First-principles data

DFT-HSE06 run on h-BN (space group P63/mmc), C on N's site next to a vacancy of N, at the measured lattice, charge +1, spin 1/2, about Cs symmetry, nucleus: B with 1 N at 1.41 Å and 1 C at 1.51 Å, 1.51 Å from the atom with the most spin finished: CQ(¹¹B) = -4.01 MHz, EFG asymmetry parameter η = 0.70, net unpaired spin inside the atomic Voronoi polyhedron = 0.062 electrons, atomic s spin population ρs (PAW sphere) = -0.003 electrons, l = 1 component of the spin population in the atom's PAW sphere = 0.019 electrons